Simulation summary

alpha-molybdenum disilicide(001) slab, slab thickness = 15.7 Å by PBEsol => density of states within about 0.2 eV of the Fermi level 0.253 states/eV per atom
niobium(001) slab, slab thickness = 9.8 Å by LDA => density of states within about 0.2 eV of the Fermi level 1.019 states/eV per atom
Pt3Hg [Pm-3m], (111) surface, 11.6 Å film by r²SCAN => density of states within about 0.2 eV of the Fermi level 0.957 states/eV per atom
Ni2GeSi [Pmn21], (010) surface, 10.7 Å film by WC => density of states within about 0.2 eV of the Fermi level 0.451 states/eV per atom
Cu3Sn [Pmmn] by revPBE => density of states within about 0.2 eV of the Fermi level 0.275 states/eV per atom
MoPt2-type VNi2(110) slab, slab thickness = 10.2 Å by PBEsol => density of states within about 0.2 eV of the Fermi level 0.921 states/eV per atom
In1 N2 Y1(110) slab [P4/mmm], slab thickness = 7.2 Å by r²SCAN (remark: doubtful) => density of states within about 0.2 eV of the Fermi level 0.057 states/eV per atom
hcp lithium metal(0001) slab [P6_3/mmc], slab thickness = 7.6 Å by PBEsol => density of states within about 0.2 eV of the Fermi level 0.531 states/eV per atom
Al1 Mn1 Y1, (100) thin film, ~10 Å thick, indexed on the ordered crystal's axes, outermost Al replaced by Pb by r²SCAN => density of states within about 0.2 eV of the Fermi level 0.803 states/eV per atom, spin polarisation near the Fermi level -5.99 %, largest spin moment on one atom 3.616 μB
HfTiGa2As2 [C2], (100) surface, 8.9 Å film by r²SCAN => density of states within about 0.2 eV of the Fermi level 0.555 states/eV per atom
PtSn4-type IrSn4(001) slab, slab thickness = 12.6 Å by r²SCAN+SOC => density of states within about 0.2 eV of the Fermi level 0.515 states/eV per atom
Fe2 Ni3 Ru1(110) slab [P4/mmm], slab thickness = 7.1 Å by PBEsol => density of states within about 0.2 eV of the Fermi level 1.145 states/eV per atom, spin polarisation near the Fermi level -22.19 %, largest spin moment on one atom 2.912 μB
fcc technetium by LDA => density of states within about 0.2 eV of the Fermi level 1.121 states/eV per atom, mean Fermi velocity 6.737 10⁵ m/s
Hf4CN3 [C2/m], (010) surface, 6.4 Å film by PBEsol => density of states within about 0.2 eV of the Fermi level 0.486 states/eV per atom
Co1 Fe3(010) slab [Cmmm], slab thickness = 5.9 Å by PBEsol (remark: doubtful) => density of states within about 0.2 eV of the Fermi level 0.888 states/eV per atom
Nb2AsP [Imm2], (100) surface, 6.7 Å film by optB88-vdW => density of states within about 0.2 eV of the Fermi level 0.663 states/eV per atom
Al1 As2 Au1 Li2 [R3m] by revPBE+D3(BJ) => density of states within about 0.2 eV of the Fermi level 0.104 states/eV per atom
Ag1 Al1 Cu1(11-20) slab [P3m1], slab thickness = 4.2 Å by PBEsol => density of states within about 0.2 eV of the Fermi level 0.543 states/eV per atom
Ge2 Si2 Ta1 Ti1(100) slab [C2], slab thickness = 4.3 Å by r²SCAN => density of states within about 0.2 eV of the Fermi level 0.376 states/eV per atom
PdNiGe [P4/nmm], (100) surface, 7.3 Å film by PBE => density of states within about 0.2 eV of the Fermi level 0.483 states/eV per atom
Li1 Pd2 Sn1(110) slab [Fm-3m], slab thickness = 8.9 Å by PBEsol => density of states within about 0.2 eV of the Fermi level 0.397 states/eV per atom
Mn1 V1(110) slab [Pm-3m], slab thickness = 10.1 Å by PBE (remark: doubtful) => density of states within about 0.2 eV of the Fermi level 0.869 states/eV per atom
Ge2 Si2 W1 Zr1(010) slab [Amm2], slab thickness = 9.5 Å by PW91 (remark: doubtful) => density of states within about 0.2 eV of the Fermi level 0.586 states/eV per atom
Se4 Sn1 Ti1 [P2/m], ultrathin sheet, 2 layers thick by r²SCAN+rVV10 => density of states within about 0.2 eV of the Fermi level 0.194 states/eV per atom